Calculated properties

4H-SiC by r2SCANh => theoretical direct gap Eg^dir 4.42 eV, mass density 3.24 g/cm^3, energy relative to the most stable decomposition products -316 meV atom⁻¹; vs measured: density = 3.22 g/cm³ (4H, 298 K, from lattice parameters); SiC (3C, F-43m): smallest direct gap = 6.0 eV (298 K)
monoclinic AgAuS [C2/m] by HSE06 => theoretical direct gap Eg^dir 1.67 eV, theoretical band gap including spin-orbit coupling 1.55 eV
orthorhombic Bi₂O₃ [Pnma] by HSE06 => theoretical direct gap Eg^dir 2.80 eV; vs measured: Bi2O3 (β, tetragonal, P-421c): band gap = 2.58 eV
LiFeP2S6 [C2] by HSE06 => theoretical direct gap Eg^dir 2.08 eV